{"formula": "In3NAs2", "sg": "P3m1", "xc": "GGA-PBEsol", "volume [Å³/atom]": 24}
{"formula": "P2Se", "sg": "P21/m, No. 11", "case": "-0.75% biaxial strain in the (001) plane", "xc": "rVV10", "computed VBM–CBM gap [eV]": 0.0}